Ti2Cu2Co2ZnAl [P-4m2] | WC (remark: doubtful: it includes the strain energy of another functional's geometry) | ΔH_f: -0.3 eV/atom
HfZn3AlGa2 [C2/m], C2/m order with 33% unlike pairs | vdW-DF (remark: doubtful: it includes the strain energy of another functional's geometry) | ΔH_f: -0.2 eV/atom